Simulation summary

formula; space group; case; functional; volume [Å³ per atom]
InAl2PAs2; Imm2; at 2 GPa; GGA-PBEsol; 23.0
Nb2MoNi; P4/mmm; -; MACE-MPA-0 (machine-learned potential); 15.7
SnPb2O6; C2/m; -; r²SCAN; 14.0
GaAlB2N4; Cm; -1.6% biaxial strain parallel to (100); SevenNet-l3i5 (machine-learned potential); 8.2
B4PAsSb2; I-42m; +3% biaxial strain parallel to (001); SevenNet-l3i5 (machine-learned potential); 15.7
SrPt3Ga2; P6/mmm; -; PET-MAD-S 1.6 (machine-learned potential); 18.4
V2S5; P21/m; -; rVV10; 20.8
Au2GeSb; R-3m; -; HSE; 21.1